Computed values

compound & symmetry & system & method & remark & result \\
\hline
β-gallium oxide & - & defect pair of an Al-for-Ga substitution and a Zn-for-Ga substitution & HSE & - & pairing energy for Al_Ga^{0} + Zn_Ga^{+1} ⇌ (Al_Ga–Zn_Ga)^{+1} (positive = bound) 0.03 eV; pairing energy for Al_Ga^{0} + Zn_Ga^{0} ⇌ (Al_Ga–Zn_Ga)^{0} (positive = bound) 0.01 eV; pairing energy for Al_Ga^{0} + Zn_Ga^{-1} ⇌ (Al_Ga–Zn_Ga)^{-1} (positive = bound) 0.03 eV \\
HfO2 & Pca21 & La on Hf's site next to Y on Hf's site & PBE0 & the host may rearrange around La_Hf–Y_Hf(+2); the host may rearrange around La_Hf(+1); the host may rearrange around Y_Hf(+1) & pairing energy for La_Hf^{+1} + Y_Hf^{+1} ⇌ (La_Hf–Y_Hf)^{+2} (positive = bound) 0.69 eV \\
low quartz (silica) & - & defect pair of a Zr-for-Si substitution and a F interstitial defect & HSE & Zr_Si–F_i can rearrange into a lower defect; F_i can rearrange into a lower defect & pairing energy for Zr_Si^{0} + F_i^{0} ⇌ (Zr_Si–F_i)^{0} (positive = bound) 0.81 eV; pairing energy for Zr_Si^{0} + F_i^{-1} ⇌ (Zr_Si–F_i)^{-1} (positive = bound) 0.92 eV \\
monoclinic zirconia & P2_1/c & defect pair of a La-for-Zr substitution and a Sr-for-Zr substitution & HSE & - & pairing energy for La_Zr^{-1} + Sr_Zr^{-2} ⇌ (La_Zr–Sr_Zr)^{-3} (positive = bound) -0.18 eV \\
silicon & - & defect pair of a substitutional Au impurity and a substitutional Se impurity & HSE & - & pairing energy for Au_Si^{0} + Se_Si^{+2} ⇌ (Au_Si–Se_Si)^{+2} (positive = bound) 1.10 eV; pairing energy for Au_Si^{0} + Se_Si^{+1} ⇌ (Au_Si–Se_Si)^{+1} (positive = bound) 1.63 eV; pairing energy for Au_Si^{-1} + Se_Si^{+1} ⇌ (Au_Si–Se_Si)^{0} (positive = bound) 1.78 eV; pairing energy for Au_Si^{-1} + Se_Si^{0} ⇌ (Au_Si–Se_Si)^{-1} (positive = bound) 1.72 eV \\
HfZrO4 & Pc & Al on Hf's site next to La on Hf's site, an ordered alloy & HSE & the host may rearrange around Al_Hf–La_Hf(+1); the host may rearrange around La_Hf(+1) & pairing energy for Al_Hf^{0} + La_Hf^{+1} ⇌ (Al_Hf–La_Hf)^{+1} (positive = bound) 1.45 eV \\
wurtzite GaN & P63mc & Be on Ga's site next to Sn on Ga's site & HSE & - & pairing energy for Be_Ga^{-1} + Sn_Ga^{+1} ⇌ (Be_Ga–Sn_Ga)^{0} (positive = bound) 0.56 eV \\
4H-silicon carbide & - & defect pair of a missing C atom and a H interstitial defect & HSE & - & pairing energy for v_C^{+2} + H_i^{+1} ⇌ (v_C–H_i)^{+3} (positive = bound) 0.83 eV; pairing energy for v_C^{0} + H_i^{+1} ⇌ (v_C–H_i)^{+1} (positive = bound) 2.61 eV; pairing energy for v_C^{+1} + H_i^{-1} ⇌ (v_C–H_i)^{0} (positive = bound) 2.45 eV; pairing energy for v_C^{0} + H_i^{-1} ⇌ (v_C–H_i)^{-1} (positive = bound) 1.54 eV \\